DFT results

La2Pd4ZnAl3 (P-4m2, No. 115) by r²SCAN -> ε1 at 633 nm -8.7, imaginary permittivity ε″ at 633 nm 13
V2CoPt6 (Fmmm, No. 69) by r²SCAN -> normalized volume derivative of the magnetic moment, (V/M)(dM/dV) 1.70, bulk modulus −V(∂P/∂V) 235 GPa
LaPtAuAl2 (P4/nmm, No. 129) by r²SCAN -> bulk modulus 114 GPa
Na6TlCl8 (Fm-3m, No. 225) by HSE -> magnitude of the largest Tl magnetic moment within atomic spheres 0.29 μB